{"compound": "F-43m BeTe(110) on I-42d CdSiAs2(110)", "method": "r²SCAN+rVV10", "remark": "not checked against measurements", "valence-band offset (BeTe minus CdSiAs2) [eV]": -0.03, "conduction-band offset (BeTe minus CdSiAs2) [eV]": 0.89}
{"compound": "1L InSe/Sb(0001)", "method": "r²SCAN+rVV10 with HSE06 band edges", "remark": "this method failed a lab check: a barrier's change between two contacts, against spectra", "n-type SBH [eV]": 0.469, "p-type SBH [eV]": 1.943}
{"compound": "P63/mmc MoTe2(0001) on P-3m1 Ge2As2Te5(0001)", "method": "r²SCAN+rVV10", "interface separation energy [J m⁻²]": 0.28, "shortest film–substrate distance [Å]": 3.80, "interface dipole potential step ΔV [eV]": -0.02}
{"compound": "film of YSi2(001) [I41/amd] on YScO3(001) [Pnma]", "method": "r²SCAN+rVV10", "shortest film–substrate distance [Å]": 1.73, "interface dipole potential step ΔV [eV]": 1.68}
{"compound": "V3Ge/AlGaN2(000-1)", "method": "r2SCAN", "interface energy E_int [J m⁻²]": 0.67}
{"compound": "F-43m CdSe(110) on I-42d CuAlTe2(110)", "method": "r²SCAN+rVV10 with dielectric-dependent hybrid r²SCAN band edges", "valence-band offset (CdSe minus CuAlTe2) [eV]": -1.15}
{"compound": "crystalline Ta/a-HfSiO4 interface, with 2 O/nm² at the interface", "method": "r²SCAN with HSE06 band edges", "remark": "a learned potential made the glass; doubtful", "p-type SBH [eV]": 4.502}
{"compound": "crystalline CrPd on amorphous HfSiO4 with 4.5 O/nm² between them", "method": "r2SCAN", "remark": "a learned potential made the glass", "Φm,vac (separated metal slab) [eV]": 5.314, "work of separation with slabs frozen at the interface geometry [J m⁻²]": 1.932}